Simulation summary

Formula & Space group & System & Theory & Remark & Result \\
\hline
YSc2AlN4 & R-3m & -0.8% biaxial strain in the (10-10) plane & DFT-HSE06 & - & lowest optical phonon at the zone centre (negative if imaginary) 139.8 cm⁻¹ \\
tetragonal AlGaNiPd & P4mm & - & SevenNet-l3i5 (machine-learned potential) & doubtful: it relaxed to a cell whose proportions differ from the given one's by over 8% & lowest optical phonon at the zone centre (negative if imaginary) 70.76 cm⁻¹ \\
hexagonal C₆N₆O₃ & P6₃/m & under 4 GPa pressure & MACE-MPA-0+D3(BJ) (machine-learned potential) & - & lowest optical phonon at the zone centre (negative if imaginary) 78.10 cm⁻¹ \\
Cs2KZrOH5 & I4mm & +0.5% uniaxial strain along [100] & DFT-r2SCAN & - & lowest optical phonon at the zone centre (negative if imaginary) 56.05 cm⁻¹; mean electronic relative permittivity 2.991; long-wavelength refractive index (mean over directions) 1.730 \\
tetragonal Al₅AsP₄ & I4̄ & - & DFT-r2SCAN & - & lowest optical phonon at the zone centre (negative if imaginary) 148.6 cm⁻¹; mean lattice thermal conductivity at 300 K 49.04 W/(m K); lattice thermal conductivity across the c axis at 300 K 49.31 W/(m K); lattice thermal conductivity along the c axis at 300 K 48.49 W/(m K); mean lattice thermal conductivity at 300 K with a single isotope of each element 49.04 W/(m K) \\
rhombohedral Al₂As₃In₅P₄ & R3m & +1.6% biaxial strain parallel to (0001) & DFT-r2SCAN & - & lowest optical phonon at the zone centre (negative if imaginary) 30.88 cm⁻¹ \\
hexagonal MoSi₂ & - & -2.4% biaxial strain parallel to (101̄0) & BEEF-vdW & - & lowest optical phonon at the zone centre (negative if imaginary) 193.9 cm⁻¹ \\
MgAu2F8 & C2/m & -4.5% biaxial strain in the (001) plane, other dimensions held & r2SCAN+D3(BJ) & - & lowest optical phonon at the zone centre (negative if imaginary) -45.26 cm⁻¹ \\
Hf3MoSe5Te3 & P3m1 & - & rVV10 & - & lowest optical phonon at the zone centre (negative if imaginary) 15.51 cm⁻¹ \\
tetragonal Pd₅Sn₇ & I4mm & uniaxially strained by -4.5% along [100], zero transverse strain & PET-OMat-S (machine-learned potential) & - & lowest optical phonon at the zone centre (negative if imaginary) 51.98 cm⁻¹ \\
WPt3 & P63/mmc & - & DFT-r2SCAN & - & lowest optical phonon at the zone centre (negative if imaginary) 70.13 cm⁻¹ \\
tetragonal CdCu₂SnTe₄ & I4̄2m & uniaxially strained by +1.6% along [001], zero transverse strain & DFT-PBEsol & - & lowest optical phonon at the zone centre (negative if imaginary) 43.90 cm⁻¹ \\
monoclinic GeSn & C2/m & - & GFN1-xTB (tight binding) & - & lowest optical phonon at the zone centre (negative if imaginary) 35.16 cm⁻¹ \\
rhombohedral BiCl₆CsCu₂ & R3̄ & uniaxial strain ∥ [0001]: -3% & DFT-PBEsol & - & lowest optical phonon at the zone centre (negative if imaginary) 23.81 cm⁻¹; mean electronic relative permittivity 3.703; long-wavelength refractive index (mean over directions) 1.924; birefringence (extraordinary less ordinary index) -0.379 \\
orthorhombic As₂Ga₄InP₃ & Imm2 & - & PET-OMAD-S (machine-learned potential) & - & lowest optical phonon at the zone centre (negative if imaginary) 58.06 cm⁻¹ \\
monoclinic Se₂Te₆TiZr₃ & P2/m & - & r2SCAN+D3(BJ) & - & lowest optical phonon at the zone centre (negative if imaginary) 40.42 cm⁻¹ \\
SnSe & P3m1 & +1.2% biaxial strain in the (0001) plane & r2SCAN+rVV10 & - & lowest optical phonon at the zone centre (negative if imaginary) 142.8 cm⁻¹ \\
cubic InIrMgZr & F4̄3m & -1.5% biaxial strain parallel to (001) & PET-OMat-S (machine-learned potential) & - & lowest optical phonon at the zone centre (negative if imaginary) 128.0 cm⁻¹ \\
TaRu3 & P63/mmc & - & DFT-r2SCAN & - & lowest optical phonon at the zone centre (negative if imaginary) 45.27 cm⁻¹ \\
rhombohedral Ba₂Mg₃Zn & R3̄m & - & DFT-PBEsol & - & lowest optical phonon at the zone centre (negative if imaginary) 65.02 cm⁻¹ \\
rhombohedral Cd₃MgSSe₃ & R3m & +1% biaxial strain parallel to (0001) & PET-OMat-S (machine-learned potential) & - & lowest optical phonon at the zone centre (negative if imaginary) 30.32 cm⁻¹ \\
tetragonal Bi₂MgNa₂Sr & P4̄m2 & - & DFT (LDA) & - & lowest optical phonon at the zone centre (negative if imaginary) 30.30 cm⁻¹ \\
tetragonal Au₆CdPd & I4/mmm & - & PET-OMat-S (machine-learned potential) & - & lowest optical phonon at the zone centre (negative if imaginary) 47.18 cm⁻¹ \\
rhombohedral GaIn₃SSe₃ & R3m & - & HSE06+D3(BJ) & - & lowest optical phonon at the zone centre (negative if imaginary) 22.22 cm⁻¹ \\